Calculated properties

Task: estimate the SevenNet-l3i5 (machine-learned potential) result for Sc5PSe4 (space group I4/m).
Answer: compression modulus 90 GPa

Task: estimate the HSE06 hybrid DFT result for AlCrY2O6 (space group P4/mmm) (remark: not the ground state).
Answer: compression modulus 217 GPa